crystal; system; method; remark; result
isolated neutral Na–Lu diatomic system; lowest state found, impact parameter b = 0, vs. Ecm; scalar-relativistic PBE0; not checked against measurements; "distance of closest approach (at 1000 eV) 0.520 Å; distance of closest approach (at 3000 eV) 0.3571 Å"
isolated neutral Y–In diatomic system; lowest state found, impact parameter b = 0, vs. Ecm; scalar-relativistic ωB97M-V; not checked against measurements; "distance of closest approach (at 1 eV) 2.306 Å; distance of closest approach (at 3 eV) 2.124 Å; distance of closest approach (at 10 eV) 1.822 Å; distance of closest approach (at 30 eV) 1.523 Å; distance of closest approach (at 100 eV) 1.200 Å; distance of closest approach (at 300 eV) 0.935 Å"
an isolated pair of neutral C and V atoms; lowest electronic state found, head-on collision, by centre-of-mass energy; scalar-relativistic r2SCAN; not checked against measurements; "distance of closest approach (at 1000 eV) 0.3284 Å; distance of closest approach (at 3000 eV) 0.201 Å"
isolated neutral In–Te diatomic system; lowest state found, impact parameter b = 0, vs. Ecm; scalar-relativistic r2SCAN; not checked against measurements; "distance of closest approach (at 1000 eV) 0.732 Å; distance of closest approach (at 3000 eV) 0.528 Å"